Q: What does PBEsol on HSE06 geometries give for a Si vacancy (charge +1; spin moment 1 μB; 2.1 Å into the Si from the interface; nearest its centre are Si at 1.3 Å, Si at 2.0 Å and O at 2.2 Å) in a stack of Si(001)–SiO2 interface subjected to a biaxial compression of 1.5% (remark: atoms' shifts narrowly missed their lab check; one small model of the interface)?
A: The initial-state contribution to the defect-induced Si 2p binding-energy shift of an atom 1.3 Å from the defect's center is 1.20 eV, the initial-state contribution to the defect-induced Si 2p binding-energy shift of an atom 2.0 Å from the defect's center is 0.54 eV, the initial-state contribution to the defect-induced O 1s binding-energy shift of an atom 2.2 Å from the defect's center is 0.52 eV, the defect-induced Si 2p BE shift without final-state effects (mean of 2 atoms 2.5 Å from the defect center) is 0.05 eV, the initial-state contribution to the defect-induced O 1s binding-energy shift of an atom 2.9 Å from the defect's center is 0.43 eV and the initial-state contribution to the defect-induced Si 2p binding-energy shift of an atom 3.3 Å from the defect's center is 0.51 eV.